Computed values

| compound | space group | case | functional | result |
|---|---|---|---|---|
| hexagonal NbAuGa | No. 187 | - | PET-MAD-S 1.6 (machine-learned potential) | G_VRH 57.78 GPa; Young's modulus (Voigt–Reuss–Hill average) 155.7 GPa; c11 251.4 GPa; c12 165.4 GPa; c13 120.8 GPa; c33 224.5 GPa |
| MgHgZnSe3 | P63mc | at 6 GPa | GGA-PBEsol | harmonic average of the effective mass of holes over crystal directions 0.298 m0 |
| Co4RhNi | P-6m2 | - | GGA-PBEsol | net magnetic moment μ 1.31 μB per atom |
| monoclinic Bi₂SbS₂ | No. 12 | (001) plane strained biaxially by +4.5% | HSE | theoretical direct band gap 0.876 eV; elastic strain energy 14.94 meV per atom; average of the two in-plane principal stresses (tension taken as positive) 1.847 GPa |